DFT results

amorphous TiO2 with 4.1 OH per nm², H2 adsorbed on a full inhibitor layer of (dimethylamino)trimethylsilane (bound by SiMe3(NMe2) + H* → SiC3H9* + C2H7N; 3.4 per nm²), 1.46 nm² cell | optB88-vdW//r2SCAN+rVV10 (remark: r2SCAN+rVV10 missed its lab check on layers' densities and losses; one patch of a glass that a learned potential made) | molecular adsorption energy (negative if bound): -0.14 eV